Compound	Case	Functional	Remark	Si 2p binding energy shift with respect to the same atom without the defect [eV]
structural model 2 of SiO2 on (110)-oriented Si	Si atom (bonded to 4 O at 1.59 to 1.84 Å; 0.0 Å from the defect's centre; 3.3 Å into the amorphous SiO2 from the interface) at a Si dangling bond (backed by three O) (charge +1; 3.2 Å into the amorphous SiO2 from the interface) in a stack	HSE06 ΔSCF	atoms' shifts narrowly missed their lab check; one small model of the interface; the frozen core made Si's shifts 12% too large in test molecules	2.29